r2SCAN+rVV10 predicts that VPS₃ (C2/m) has a formation energy of -0.8 eV/atom. r2SCAN gives Zr3Pt3Sb4 (I-43d) a bulk modulus of 136 GPa. optB86b-vdW gives Re₂B (P6₃/mmc) a density of 17.64 g/cm³, an energy above competing phases of 39 meV/atom and a states at Fermi level of 0.55 per eV per atom. HSEsol gives Hg₃CdGa₂S₂Cl₆ (P1̄) a volume of 26 Å³/atom. a photodiode's simulation (drift-diffusion, with HSE06's gap and AMSET on r2SCAN's bands) gives InGeSe₃ (R3̄) (wavelength: 470, thickness: 400, diameter: 20, bias: 0.8, gap: HSE06, bands: semilocal) a photodiode bandwidth of 27.77 GHz, a quantum efficiency at 470 nm of 100 %, a bandwidth-efficiency product of 27.74 GHz and a saturation current density of 5774.3 A/cm². r2SCAN+rVV10 gives NO₂F (Aea2) a formation energy of -0.5 eV/atom. r2SCAN predicts that the (221) surface of elpasolite-type K₂LiFeF₆ has a surface energy of 0.5 J/m2. r2SCAN+rVV10 predicts that KPrSnTe3 (P3m1) has a density of 5.24 g/cm³ and an energy above competing phases of 29 meV/atom. r2SCAN gives Rb3TbF6 (I4/mmm) (remark: 4f moments left out) a net magnetic moment of 0.0 μB/atom. r2SCAN gives orthorhombic-I HfO₂ a density of 10.55 g/cm³, an energy above competing phases of 15 meV/atom and a cohesive energy of 7.80 eV/atom. Experimentally, HfO2 (monoclinic, P21/c) has a cohesive energy of 7.81 eV per atom (atomization enthalpy at 298 K, thermochemical cycle). Experimentally, HfO2 (tetragonal, P42/nmc) has a density of 10 g/cm³. r2SCAN+rVV10 gives BaSrO2 (Fd-3m) a net magnetic moment of 0.0 μB/atom. HSE06 predicts that Nb₂S₃I₄ (C2) has a calculated band gap of 1.5 eV. HSE06 predicts that CsIr₅S₈ (C2/m) has a calculated band gap of 1.7 eV. r2SCAN predicts that LiAgPbSiS4 (I-4) (carriers: holes, per-atom: 0.1) has a superconducting temperature with 0.1 holes per atom in r2SCAN of 0.4 K, a superconducting temperature by anisotropic theory with 0.1 holes per atom in r2SCAN of 0.5 K, an electron-phonon coupling λ with 0.1 holes per atom in r2SCAN of 0.41 and a logarithmic mean energy of the phonons that couple with 0.1 holes per atom in r2SCAN of 10.1 meV. r2SCAN gives CuMoO₂ (R3̄m) a calculated band gap of 0.0 eV. r2SCAN predicts that the (114) surface of HfTaAl6 (I4mm) has a surface energy of 1.4 J/m2.